First-principles data

With r²SCAN, we obtain for W substituting for Si at the Lomer dislocation in Si (silicon) in No. 227 (Burgers vector 1/2⟨110⟩, line along ⟨110⟩, glide plane (001), core structure: 5/7 ring, one defect per 15.4 Å of line) (remark: the crystal between the cell's cores is strongly sheared) a nearest-neighbor distance of W in bulk, q = 0 of 2.44 angstrom, a Löwdin atomic charge on W in the bulk (q = 0) of 0.45 e, a Hirshfeld moment on the W atom in the bulk crystal (q = 0) of 1.46 Bohr magnetons and a bulk defect relaxation volume (q = 0) of 6.2 Å^3.
With PBEsol, we obtain for W_Ag at the 1/2⟨110⟩ edge dislocation in Ag (silver) in No. 225 (b = 1/2⟨110⟩, line direction ⟨112⟩, slip plane (111), defect spacing of 9.9 Å along the line) a shortest bond length of W at the dislocation core of 2.78 angstrom, a net charge of W at the dislocation core from Löwdin population analysis of -0.38 e, a distance of the lowest-energy site from the dislocation core centre of 6.3 angstrom and an excess Voronoi volume of its most stable site in the clean dislocation core of -1.3 %.